{"formula": "orthorhombic CoNi₄Fe₃", "sg": "Cmm2", "xc": "PET-OMat-S (machine-learned potential)", "formation enthalpy [eV per atom]": 0.0}